We ran r2SCAN+rVV10 on the band of the bend of OH bonded to Si (the lower in wavenumber of 2 such; one mode per cell) at the reacting site before the step O-H* + Si(nPr)(OMe)3 → O-Si(nPr)(OMe)2* + MeOH on α-cristobalite SiO2(101) surface with 4.9 single silanol groups per nm² (cell area 1.6 nm²) (remark: such values missed their lab check in r2SCAN+rVV10) and found that its harmonic wavenumber is 905 cm-1 and its harmonic wavenumber with D in place of H is 660 cm-1.

When the band of the rock of CH3 bonded to C (mixed with the C-C stretch of CH3 bonded to C; N-C stretch of CH3 bonded to N; the 3rd highest in wavenumber of 4 such; one mode per cell) at the reacting site after the step Si-H* + Hf(NEtMe)4 → Si-Hf(NEtMe)3* + HNEtMe on hydrogen-terminated silicon (100)-(2×1) with one hydrogen atom at each end of every dimer (cell area 1.2 nm²) is calculated with DFT (PBEsol) (remark: the product may have lower forms), the harmonic wavenumber is 993 cm-1.